ωB97X-D3(BJ) predicts that the product complex of the gas-phase protolysis Sc(acac)3 + HCl → Sc(acac)2Cl + Hacac (singlet; Hacac: acetylacetone (enol), acac: acetylacetonate) has a distance between the Sc and O atoms whose bond is broken in the reaction of 2.20 Å, a Mayer bond order of the Sc–O bond broken in the reaction of 0.29, a distance between the H and Cl atoms whose bond is broken in the reaction of 3.79 Å, a Mayer bond order of the H–Cl bond broken in the reaction of 0.00, a distance between the Sc and Cl atoms that become bonded in the reaction of 2.40 Å and a MBO(Sc–Cl) for the bond formed during the reaction of 0.89.

B3LYP-D4/C-PCM gives the first transition state in the aqueous cleavage of the Sc-O bond of Sc(OH)2(H2O)-OSi(OH)3 (a cluster model of a silicate of Sc) by F⁻ (3 further explicit waters, etchant at 1 mol/L, a path on which the metal first binds the new group; at this point: Sc-F forms) a Sc–O_LG distance (LG: leaving group) of 2.049 Å, an imaginary frequency magnitude of 87 1/cm, a length of the partially formed Sc-F bond of 2.927 Å and an entering group–reaction centre–leaving group angle of 78 degrees.